Calculated properties

Calculations on the loss of one H atom from adsorbed HCOOH to the Rh(211) surface, leaving COOH* and H*, at a CO precoverage of 9.4 per nm² (in-plane cell area 1.07 nm²) with harmonic transition-state theory on rev-vdW-DF2 (remark: this method missed its lab check on clean surfaces' barriers; the barrier may be too high, as the path starts above the reactants' lowest state) yield a 200 °C forward rate constant, log10(k/s⁻¹) of 3.3, a 300 °C forward rate constant, log10(k/s⁻¹) of 4.9 and a 400 °C forward rate constant, log10(k/s⁻¹) of 6.0.
Calculations on the reaction Ru(CH3)Cp(CO)2* → RuCp(CO)2* + CH3* on Ru(0001) precovered with 10.1 O per nm² (in-plane cell area 1.59 nm²) with harmonic transition-state theory on RPBE//rev-vdW-DF2 (remark: may be too fast, as any rise to the separated fragments isn't counted; the reactant is unbound in this method, so this means little) yield a 200 °C forward rate constant, log10(k/s⁻¹) of 13.0, a 300 °C forward rate constant, log10(k/s⁻¹) of 13.1 and a 400 °C forward rate constant, log10(k/s⁻¹) of 13.1.
Calculations on N2O* dissociation to N2* and O* on the PhEt-covered Mo(110) surface (1.7 PhEt/nm²) (1.75 nm² cell, PhEt: ethylbenzene) with harmonic transition-state theory on rev-vdW-DF2 (remark: this method missed its lab check on clean surfaces' barriers; it may split as it lands; the layer rearranges into a higher form than its reference, and a lower one may exist; the search may have missed a lower arrangement of the layer; no saddle was found on the path) yield a 200 °C forward rate constant, log10(k/s⁻¹) of 11.9, a 300 °C forward rate constant, log10(k/s⁻¹) of 12.2 and a 400 °C forward rate constant, log10(k/s⁻¹) of 12.4.
Calculations on H–N bond scission of NH* to H* + N* over Ir(100) with harmonic transition-state theory on optB88-vdW//rev-vdW-DF2 (remark: the same calculation in rev-vdW-DF2 missed its lab check on barriers) yield a 200 °C forward rate constant, log10(k/s⁻¹) of 2.7, a 300 °C forward rate constant, log10(k/s⁻¹) of 4.5, a 400 °C forward rate constant, log10(k/s⁻¹) of 5.8 and a log10 of the reverse rate constant in s⁻¹ at 300 °C, per site at unit coverages of 5.6.